formula & symmetry & system & method & work function [eV] \\
\hline
TbRu2Ge2 & I4/mmm & (001) surface, ending in Tb over Ge & r2SCAN & 2.40 \\
Nb2RuPtSn2 & I-42d & (101) surface, outermost layer NbSn, subsurface Pt, NbSn and Ru & r2SCAN & 4.29 \\
TmAuIn & P-62m & (10-10) surface, outermost layer TmAuIn, subsurface In & r2SCAN & 4.08 \\
Au2InSn & Pmmn & (010) surface, outermost layer a half layer of InSn, subsurface 2 Au & r2SCAN & 4.39 \\
BiInO2 & P63/mmc & (10-11) surface, outermost layer a half layer of In, subsurface O & r2SCAN & 4.51 \\
Zr5In2C3 & R-3m & (01-12) surface, outermost layer In, subsurface Zr, Zr, C and ZrC & r2SCAN & 3.61 \\
Tm3Fe4Ge4 & Immm & (101) surface, outermost layer Tm, subsurface Tm and Ge & r2SCAN & 2.90 \\
Mn2CoSn & Imm2 & (001) surface, outermost layer Mn, subsurface Co & r2SCAN & 4.33 \\
Hf4CuP & P4/mcc & (100) surface, outermost layer Hf, subsurface Hf and P & r2SCAN & 3.61 \\
Zr5Ge3N & P63/mcm & (0001) surface, outermost layer 2 Zr (out of Zr2N), subsurface Zr3Ge3 & r2SCAN & 2.73 \\
E-Mg3Cr2Al18 & - & (100) surface, outermost layer 2 Al, subsurface MgAl4 & r2SCAN & 4.32 \\
pyrochlore Lu2V2O7 & - & (111) surface, outermost layer 3 O, subsurface LuV3 & r2SCAN & 3.72 \\
LaCo4B4 & P42/n & (100) surface, outermost layer a half layer of La, subsurface Co & r2SCAN & 2.71 \\
CaZn5 & P6/mmm & (10-11) surface, outermost layer a half layer of Zn, subsurface CaZn2 & r2SCAN & 3.66 \\
DyPd2Sn & Fm-3m & (100) surface, ending in half a plane of Pd over DySn & r2SCAN & 4.05 \\
Nb4AlC3 MAX phase & - & (10-11) surface, outermost layer Nb (out of NbC), subsurface Al (out of NbAl), C, Nb (out of NbAl) and Nb & r2SCAN & 4.02 \\
Sc4ZrN5 & Immm & (011) surface, outermost layer Sc, subsurface N, Sc, N, Sc, N and Sc & r2SCAN & 3.19 \\
NiPd3Si4 & P21/m & (100) surface, ending in half a plane of Pd over Si & r2SCAN & 4.56 \\
Ba3Ta5O15 & P4/mbm & (100) surface, ending in O (out of TaO2) over TaO (out of TaO2) and Ba & r2SCAN & 2.74 \\
SrCaPd2Sn4 & Amm2 & (100) surface, outermost layer a half layer of Sn, subsurface SrPd & r2SCAN & 3.59 \\
V3SiC & Cmcm & (001) surface, outermost layer VSi, subsurface V & r2SCAN & 4.23 \\
La2Sb & I4/mmm & (110) surface, outermost layer La, subsurface LaSb & r2SCAN+rVV10 & 2.96 \\
MgIr3Si7 & R-3c & (0001) surface, ending in Mg over 3 Si & r2SCAN & 4.12 \\
rock-salt DySb & - & (110) surface, outermost layer DySb, subsurface DySb & r2SCAN+rVV10 & 4.10 \\